DFT results

Compound, Space group, Theory, ε_elec from r2SCAN
NbRb3TeS3, Pnma, r2SCAN, 3.78
Ge2S3, P-31m, r2SCAN, 5.11
Cu2SiO3, Cmc21, r2SCAN, 3.82
Pa2PbO6, P-31m, r2SCAN, 4.57
In2MgSe2S2, R-3m, r2SCAN, 5.78
SiTeS, Cc, r2SCAN, 6.57
Cu3Na3P2, R-3m, r2SCAN, 11.89
SnInAsO6, P-31c, r2SCAN, 4.07
ordered Sn0.5Ge0.5I2, P2/m, r2SCAN, 6.29
K4PbF6, R-3c, r2SCAN, 2.23
OsSiS, Pmn21, r2SCAN, 15.40
Al2Ge2TeO10, P42/mnm, r2SCAN, 3.77
La2BaO4, P1, r2SCAN, 3.74
RbNbSe2, P63/mmc, r2SCAN, 11.17
Al4SiO8, C2/m, r2SCAN, 2.91
ZrHfScLiS6, C2, r2SCAN, 6.87